HSE06 gives the Fe–B complex (Fe_Ga–B_Ga) in wurtzite gallium mononitride (space group #186) (charge +1, spin 3, about C1 symmetry, nucleus: N with 3 Ga at 1.93 Å, 3.83 Å from the atom with the most spin) (remark: a state with opposed spins is lower; not HSE06's ground state) a principal ¹⁴N hyperfine value (smallest in size) of -0.94 MHz, a principal ¹⁴N hyperfine value (middle in size) of -1.10 MHz, a principal ¹⁴N hyperfine value (largest in size) of 17.8 MHz and a core-polarization part of the isotropic ¹⁴N hyperfine coupling of -6.38 MHz.
HSE06 gives the Mg–Ge complex (Mg_Al–Ge_Al) in wurtzite aluminium nitride (space group #186) (charge +1, spin 1/2, about Cs symmetry, nucleus: N with 3 Al at 1.91 Å and 1 Mg at 2.20 Å, with the most spin) a principal ¹⁴N hyperfine value (smallest in size) of -14.1 MHz, a principal ¹⁴N hyperfine value (middle in size) of -14.1 MHz, a principal ¹⁴N hyperfine value (largest in size) of 78.5 MHz and a core-polarization part of the isotropic ¹⁴N hyperfine coupling of -30.6 MHz.